Calculated properties

Compound; Method; Breaking C-H bond distance at the TS [Å]; abs(ν_imag) at the TS, rigid slab [cm-1]; Q_ads^TS (Bader, net) [e]; ZPE(TS) − ZPE(reactant state) [eV]
cyclo[C(C(C)(CH2))CCC(CH3)(O)CHCH]* → cyclo[C(C(C)(CH))CCC(CH3)(O)CHCH]* + H* on Ru(10-11); rev-vdW-DF2; 1.60; 936; -2.08; -0.17